First-principles data

1. isolated slab with 5 metal-atom layers built from bulk P42/nmc Hf0.5Zr0.5O2 in the (101) orientation, indexed using lattice parameters 3.6, 3.6 and 5.2 Å, Hf planes alternating with Zr planes, 2 O-to-NH exchange(s) per 45 Å² on each of the two surfaces: r2SCAN+rVV10 (remark: not checked against measurements; sensitive to the arrangement of H; the k-mesh can miss a band edge) electron affinity χ referenced to the bulk CBM on the side with the higher vacuum level 1.89 eV, electron affinity (EA) based on the bulk conduction band edge, on the side where the vacuum level is lower 1.85 eV